Simulation summary

crystal & space group & theory & result \\
\hline
In2Al3P2Sb3 & R3m & HSE06 & formation energy from the elements -0.30 eV/atom \\
V3Mo & P4/mmm & HSE06 & softest optical mode frequency at q = 0 (negative if unstable) 211.0 cm⁻¹ \\